First-principles data

HSE06 predicts that a substitutional Cr impurity at the Al site (CrAl) in Al3GaP4 (P-43m, #215) (alloy with ordered site occupancies) (remark: this method missed its lab check) has a highest stable charge of 1 e and a lowest stable charge of -1 e.

HSE06 predicts that a complex of a substitutional vanadium impurity at the Si site and a substitutional Be impurity at the Si site in 4H-SiC (P6_3mc, #186) (4H polytype, charge 0, spin 1/2, on the hexagonal site of Si and the quasi-cubic site of Si, about C1 symmetry, nucleus: C with 1 Be at 1.82 Å and 3 Si at 1.85 to 1.87 Å, 3.19 Å from the atom with the most spin) has an isotropic ¹³C hyperfine coupling a of 15.4 MHz, an axial ¹³C hyperfine coupling b (A∥ = a + 2b) of 8.02 MHz, a net spin on the atom (in its Voronoi cell) of 0.073 electrons, a net s spin on the atom (in its PAW sphere) of 0.004 electrons and a net p spin on the atom (in its PAW sphere) of 0.044 electrons.

r²SCAN+rVV10//rev-vdW-DF2 predicts that the surface reaction Si3H8_ad → SiH3SiHSiH3_ad + H_ad on Si-terminated Mo3Si(110) in the presence of 14.8 coadsorbed F per nm² (simulation cell of 1.35 nm² in the surface plane) (remark: the same calculation in rev-vdW-DF2 missed its lab check on clean surfaces' barriers; the surface itself rearranges; counts from the reactant's rearranged layer; may include a further rebuilding of the surface; it binds differently on the clean surface) has an energy of the transition state less that on the clean surface, both relative to the gas of 2.35 eV.

ωB97M-V/SMD//B3LYP-D4 predicts that the third transition state in the aqueous cleavage of the Sc-O bond of Sc(OH)2(H2O)-OSi(OH)3 (a cluster model of a silicate of Sc) by H3PO4 (3 further explicit waters, etchant at 1 mol/L, a path on which the metal first binds the new group; at this point: Sc-O breaks) has a Sc-O Wiberg bond order (bond to the leaving group) of 0.06, an intrinsic atomic orbital charge on the central Sc of 1.41 e and an intrinsic atomic orbital charge on the leaving O of -0.91 e.

ωB97M-V//ωB97X-D3(BJ) gives the gas-phase dissociation NMe2⁺ (rearranged) → NMe + CH3⁺ (parent molecule: dimethylaminyl radical) (remark: not checked against measurements) a dissociation energy at 0 K of 7.06 eV.

ωB97M-V/SMD//B3LYP-D4 predicts that the third intermediate in the aqueous cleavage of the Si-N bond of Si(NH2)F2-N(SiH3)2 (a cluster model of silicon nitride) by HF with H3PO4 (3 further explicit waters, etchant at 1 mol/L, its parts already together, associative path; at this point: adduct) has a Si-N Wiberg bond order (bond to the leaving group) of 0.45, an intrinsic atomic orbital charge on the central Si of 1.91 e, an intrinsic atomic orbital charge on the leaving N of -1.08 e and a Si-O Wiberg bond order (new bond) of 0.57.

ωB97M-V//ωB97X-D3(BJ) predicts that the gas-phase dissociation Cu(nacnac)(NCMe)⁺ (rearranged) → Cu(nacnac)⁺ + MeCN (NCMe: acetonitrile, nacnac: N,N'-dimethyl-2,4-pentanediiminato) (remark: not checked against measurements) has a dissociation energy at 0 K of 1.57 eV.

HSE06 gives Be on Ge's site in cristobalite-like GeSe2 (I-42d) (remark: the host's gap may be too narrow) a transition level above valence band (0/-2) of 1.12 eV and a transition level below conduction band (0/-2) of 1.33 eV.

r²SCAN gives an O atom (bonded to 1 In, 2 Ga and 1 Zn; to 2 Ga and 1 Zn without the defect; 2.47 Å from the defect) at an O vacancy with one H 2.2 Å away (charge -1; as H on metal; the missing O was bonded to 1 Ga and 2 Zn; the metals nearest to the vacant site are Zn at 1.6 Å, Ga at 1.7 Å, Zn at 1.7 Å, Zn at 2.7 Å and Zn at 3.3 Å) in amorphous InGaZnO4 (remark: not checked against measurements; a learned potential made the glass; it may ionize in a larger cell; metals trap two of the electrons, and in HSE06 such forms are almost never as stable as charge +1; without the cell's charged background, about 0.2 eV higher per unit of positive charge; with the core hole its sign may differ) an initial-state O 1s binding-energy shift (relative to its element's mean in the defect-free film) of 0.56 eV and an initial-state O 1s binding-energy shift (relative to the same atom without the defect) of 0.35 eV.

HSE06 on r²SCAN geometries gives an O atom (neighbours In at 2.12 Å (which has 5 O), In at 2.18 Å (5 O), In at 2.19 Å (5 O), In at 2.23 Å (6 O); 2.71 Å from the defect) at an O vacancy (charge +2; the missing O was bonded to 2 In, 1 Ga and 1 Zn; nearest metals In at 2.3 Å, In at 2.5 Å, Ga at 2.5 Å, Zn at 2.5 Å and In at 3.3 Å) in a-InGaZnO (In:Ga:Zn = 1:2:1) (remark: such values missed their lab check; a learned potential made the glass) a quadrupole coupling C_Q of ¹⁷O of -1.31 MHz and a field-gradient asymmetry η of 0.23.

r²SCAN predicts that Ru self-diffusion along the coincidence interface of Ru(0001) with bcc Ta(110) (6:5 surface cells in registry, relative rotation 19.5°, tantalum strained by 0.2% and -1.8%) (remark: this method missed its lab check; an idealized interface; may depend on the cell's width) has a formation energy of the Ru self-interstitial of 2.69 eV.

r²SCAN predicts that an O atom (bonded to 2 Ga and 2 Zn; 3.69 Å from the defect) at an O vacancy (charge 0; the missing O was bonded to 3 Ga; nearest metals Ga at 1.4 Å, Ga at 1.6 Å, Ga at 2.0 Å, Zn at 3.4 Å and Ga at 3.5 Å) in amorphous ternary oxide containing gallium and zinc in a mole ratio of 2 to 1 (remark: such values missed their lab check; a learned potential made the glass) has a quadrupole coupling C_Q of ¹⁷O of -4.13 MHz and a field-gradient asymmetry η of 0.61.

r²SCAN molecular dynamics predicts that one impact of a neutral 35 eV Ar atom on reconstructed amorphous Al2O3 with F (perpendicular impact on a slab at 0 K, lateral offsets of 1.32 Å from F lying 0.7 Å above the uppermost host atom and 1.45 Å from Al lying 0.5 Å below it, depth positive below that atom) (remark: one trajectory, not a mean; a learned potential made the glass) has a depth of the projectile (at 32 fs) of -0.10 Å, a depth of the projectile (at 34.8 fs) of 0.07 Å, a depth of the projectile (at 58.1 fs) of 0.77 Å, a depth of the projectile (at 90.7 fs) of 0.72 Å, a depth of the projectile (at 131.7 fs) of -0.46 Å and a depth of the projectile (at 165.2 fs) of -1.75 Å.

DD-PBE0 on HSE06 geometries predicts that a S-vacancy complex (VC–SC) in cubic diamond (C) (charge -1, spin 1/2, about D3d symmetry, nucleus: C with 4 C at 1.54 to 1.56 Å, 3.13 Å from the atom with the most spin, mean of 6 alike) has an isotropic ¹³C hyperfine coupling a of 8.37 MHz, an axial ¹³C hyperfine coupling b (A∥ = a + 2b) of 2.05 MHz and a net spin on the atom (in its Voronoi cell) of 0.017 electrons.

rev-vdW-DF2 predicts that the band of the O-H stretch of weakly hydrogen-bonded OH bonded to Si (2 modes per cell) at the reacting site before the step Zn-O-H* + HfCl4 → Zn-O-HfCl3* + HCl (earlier: ZnMe2 binds at O-H and loses Me as CH4, then H2O replaces the grafted group's Me with OH, releasing CH4) on OH-terminated α-cristobalite SiO2(101) with 4.9 single Si-OH groups per nm² (lateral cell size 1.6 nm²) (remark: not checked against measurements) has an infrared intensity (per cell, field normal to the surface) of 32 km/mol.

HSE06 predicts that interstitial H in amorphous In-Hf oxide (In:Hf = 5:1) (mean over samples) (remark: a learned potential made the glass; not checked against measurements; the RPA puts such levels lower in energy; some of its traps are shallow in r2SCAN, and may ionise in a larger cell) has a transition level below conduction band (+1/-1, between each charge's most stable site) of -0.62 eV.

DD-PBE0 on HSE06 geometries gives a substitutional Mn impurity at the Zr site (MnZr) in monoclinic ZrO2 (charge +2, spin 1/2, about C1 symmetry, nucleus: Mn with 6 O at 1.84 to 2.00 Å, part of the defect and with the most spin) (remark: the ground state is unsure; may be spin-contaminated) a net spin on the atom (in its Voronoi cell) of 2.961 electrons.

HSE06 gives Mg in an interstitial position (Mg_i) in Si-I (charge +1, spin 1/2, about Td symmetry, nucleus: Si with 4 Si at 2.34 to 2.35 Å, 4.84 Å from the atom with the most spin, mean of 4 alike) (remark: probably depends on the cell's size; sensitive to the k-mesh) a net spin on the atom (in its Voronoi cell) of 0.027 electrons, a net s spin on the atom (in its PAW sphere) of 0.007 electrons and a net p spin on the atom (in its PAW sphere) of 0.007 electrons.

DD-PBE0 on HSE06 geometries gives a substitutional Au impurity at the Ga site (AuGa) in wurtzite GaN (P6_3mc, #186) (charge +1, spin 3/2, about C3v symmetry, nucleus: Au with 4 N at 2.12 Å, part of the defect and with the most spin) a net spin on the atom (in its Voronoi cell) of 0.802 electrons.

HSE06 gives a complex of a vacancy on the O sublattice and a substitutional Sc impurity at the Mg site (VO–ScMg) in MgO (Fm-3m, #225) (most stable geometry for each charge state) (remark: the pair may not be bound; the supercell may bias an open shell's anisotropy; not checked against measurements) a transition level above the valence band top at a hydrostatic volume change of -1.5% (+2/+1) of 3.135 eV, a transition level above the valence band top at a hydrostatic volume change of +1.5% (+2/+1) of 3.202 eV, a transition level above the valence band top at -2% biaxial strain in the (001) plane in the most favourable orientation (+2/+1) of 3.050 eV, a transition level above the valence band top at +2% biaxial strain in the (001) plane in the most favourable orientation (+2/+1) of 3.204 eV, a transition level above the valence band top at -1% strain under uniaxial stress along [110] in the most favourable orientation (+2/+1) of 3.121 eV and a transition level above the valence band top at +1% strain under uniaxial stress along [110] in the most favourable orientation (+2/+1) of 3.139 eV.

RPBE//rev-vdW-DF2 gives the reaction ZrCpCl3(g) + 5 AlH3(N(CH3)3)(g) → ZrAl3(s) + AlCp(g) + AlCl3(g) + 5 N(CH3)3(g) + 15/2 H2(g) (remark: this method missed its lab check, putting depositions too far uphill) an electronic reaction energy of 0.17 eV, a reaction free energy with each gas at 1 bar (200 °C) of -5.04 eV, a reaction free energy with each gas at 1 bar (300 °C) of -6.04 eV and a reaction free energy with each gas at 1 bar (400 °C) of -7.05 eV.

ωB97M-V with measured sublimation enthalpies gives the reaction Ru(CH2CHCHCH2)(CO)3(g) + 0.6136 chd(g) → Ru(s) + 21/22 C6H6(g) + 19/22 CH2CHCHCH2(g) + 3/2 CO2(g) (chd: 1,3-cyclohexadiene) (remark: this method missed its lab check) a reaction enthalpy at 298 K of -1.42 eV.

transition-state theory on HSE06-D3(BJ)//r²SCAN+rVV10 gives the reaction OH* + N2H4 → NHNH2* + H2O (surface group's replacement) on hydroxylated β-Ga2O3(010) surface (5.8 terminal OH nm⁻², 5.8 bridging OH nm⁻²) (1.37 nm² slab cell) (remark: not checked against measurements; the barrier may be largely the molecule's release from another site; the products lie above the transition state) a log10 of the rate of crossing the barrier in s⁻¹ (from the gas at 1 Torr, per free site, 300 °C) of 3.3, a log10 of the rate of crossing the barrier in s⁻¹ (from the gas at 1 Torr, per free site, 400 °C) of 3.0, a log10 of the rate constant of crossing the barrier in s⁻¹ (from the adsorbed state, 100 °C) of -0.7, a log10 of the rate constant of crossing the barrier in s⁻¹ (from the adsorbed state, 200 °C) of 2.1, a log10 of the rate constant of crossing the barrier in s⁻¹ (from the adsorbed state, 300 °C) of 3.9 and a log10 of the rate constant of crossing the barrier in s⁻¹ (from the adsorbed state, 400 °C) of 5.2.

ωB97M-V//ωB97X-D3(BJ) predicts that the gas-phase oxidative addition RhCl(CO)2 + PH3 → RhH(PH2)Cl(CO)2 (remark: this method missed its lab check on activation energies) has an activation enthalpy at 298 K (from separated reactants, singlet path) of -39.5 kJ/mol.